Simulation summary

K3OI [Pm-3m, no. 221] was studied in HSE06, where its calculated smallest direct band-gap energy E_g,dir equals 2.37 eV.
SrGe2O5 [Pbam, no. 55] was studied in HSE06, where its calculated smallest direct band-gap energy E_g,dir equals 4.27 eV, its volumetric mass density equals 5.62 g cm⁻³ and its energy relative to the most stable decomposition products equals 59 meV/atom.
Within r2SCAN+U, MnNpF6 [R-3] is found to have a calculated smallest direct band-gap energy E_g,dir of 1.92 eV.
Within HSE06, MgSc2O4 [Fd-3m, no. 227] is found to have a calculated smallest direct band-gap energy E_g,dir of 5.73 eV.